ReNCl<sub>4</sub> (I4), +1.6% uniaxial strain along [001] / rev-vdW-DF2 / E(ε) − E(0) 0.985 meV atom⁻¹ / stress along the uniaxial loading direction (positive for tension) 0.934 GPa
Co-Ni-Ag-Al compound CoNi<sub>2</sub>AgAl<sub>4</sub> (P4/mmm) / DFT (LDA) / E<sub>form</sub> -0.5 eV atom⁻¹
GaBP2 (R3m) / PBE+D3 (remark: without LO-TO splitting) / maximum zone-center phonon frequency (no LO-TO splitting) 726 cm⁻¹
Ni-In-Sn compound NiInSn (Cm) / PET-OMat-S (machine-learned potential) / bulk modulus B<sub>0</sub> 79 GPa
IrWO5 (Amm2), -2% uniaxial strain along [010] / DFT-r2SCAN / longest O–neighbour distance in the first coordination sphere 2.071 angstrom / mean strain normal to the load axis 0.372 %
TaNSe (P2<sub>1</sub>/c) / DFT-PBEsol (remark: without LO-TO splitting) / maximum zone-center phonon frequency (no LO-TO splitting) 730 cm⁻¹
Li<sub>5</sub>SbO<sub>5</sub> (C2/m) / GW (G0W0 from PBE) / theoretical E<sub>g</sub> (direct) 5.738 eV
ZrSiC2 (P63mc), +2.4% biaxial strain in the (0001) plane / TPSS / theoretical E<sub>gap</sub> 1.0 eV
Ni4GeSi3 (R3), +1.2% biaxial strain in the (0001) plane / DFT-r2SCAN / relative change in the (0001) interplanar spacing -1.279 %
molybdenum telluride MoTe<sub>2</sub>, free-standing 2D crystal, +1% biaxial strain in its plane / DFT (LDA) / electron affinity χ 4.1 eV
scandium indium aluminum nitride Sc<sub>3</sub>In<sub>2</sub>AlN<sub>6</sub> (P3m1), +0.75% biaxial strain in the (0001) plane / CHGNet 0.3.0+D3(BJ) (machine-learned potential) / mean atomic volume 11 Å³/atom
Pt-Pb-Sn compound Pt<sub>2</sub>Pb<sub>7</sub>Sn (Cm) / DFT-PBEsol / cell parameter a 9.408 angstrom / cell parameter along the b axis 9.389 angstrom / unit-cell edge length c 5.978 angstrom / ρ<sub>calc</sub> 12.32 g/cm^3 / average distance from each atom to its closest neighbor 2.861 angstrom / β (conventional cell) 90.96 degrees